Computed values

Task: estimate the HSE06 result for interstitial Ti (Ti_i) diffusion in HfO2 (hafnium(IV) oxide) (Pca2_1) (polar orthorhombic, q=+4).
Answer: migration barrier along [0 0 1] 2.73 eV

Task: estimate the r2SCAN result for interstitial H (H_i) diffusion in In2O3 (diindium trioxide) (Ia-3) (bixbyite, q=+1).
Answer: 3D migration barrier 0.81 eV

Task: estimate the CCSD(T) embedded in RPA+ result for interstitial O (O_i) diffusion in ordered Si0.5Ge0.5 (ordered zinc-blende, q=0) (remark: The final single points moved r2SCAN's barrier by -0.16 eV, so it depends on the k-points, or on which electronic state a run finds; HSE06's own value at that k-point differs by 0.45 eV from that with the cell's usual sampling, so the defect's levels disperse or its state differs; The program warned of gap_may_close; The region's orbitals weren't clearly set apart from the rest in both structures, so the two regions may not be alike; The program warned of embedding_orbital_count_uncertain and gap_may_close).
Answer: 3D migration barrier 2.15 eV

Q: What does CCSD(T) embedded in RPA+ give for interstitial Ru (Ru_i) diffusion in BAs (boron monoarsenide) (zinc-blende, q=0, unpaired electrons: 2) (remark: The region's orbitals weren't clearly set apart from the rest in both structures, so the two regions may not be alike; The program warned of embedding_open_shell_cut and embedding_orbital_count_uncertain; this method missed its lab check)?
A: The 3D migration barrier is 2.10 eV.

Task: estimate the HSE06 result for interstitial Ge (Ge_i) diffusion in SrTiO3 (strontium titanium trioxide) (tetragonal, q=+4) (remark: r2SCAN's value in the smaller cell, where this and the later corrections are taken, differs from the larger cell's by 0.22 eV; this method missed its lab check).
Answer: 3D migration barrier 0.89 eV

Task: estimate the r2SCAN result for N migration by the vacancy mechanism in TiO2 (anatase, on O's site, paired with a vacancy of O, charge +1) (remark: The lowest form's or the saddle's largest moves, in the smaller cell and then in HSE06, add up to over 0.8 Å, so HSE06's value is less sure; this method missed its lab check).
Answer: migration barrier along [0 1 0] 1.70 eV

Task: estimate the RPA+ on HSE06's orbitals result for migration of the Rb vacancy in RbF (rubidium fluoride) (rock-salt, q=-1).
Answer: migration barrier for a nearest-neighbor hop of 3.99 Å 0.75 eV

Task: estimate the r2SCAN result for interstitial Pt (Pt_i) diffusion in Al2O3 (aluminum(III) oxide) (R-3c) (corundum, q=+2, unpaired electrons: 2) (remark: If the spin changes on the way, to 0 unpaired electrons, the barrier in r2SCAN could be as low as 1.50 eV; If the spin changes on the way, to 0 unpaired electrons, the barrier in HSE06 could be as low as 1.47 eV).
Answer: 3D migration barrier 2.58 eV